Simulation summary

Compound, Symmetry, Theory, Result
MgCdHfGeO6, "R3, No. 146", mBJ, electron effective mass 0.42 m_e
CdZnSe2, Pmc21, Stillinger-Weber (force field), shear modulus (Hill average) 29.67 GPa; Young's modulus (Hill average) 76.29 GPa; Poisson's ratio (Hill average) 0.285; longitudinal speed of sound in a polycrystal 4.220 km/s; transverse speed of sound in a polycrystal 2.312 km/s; elastic Debye temperature 262.1 K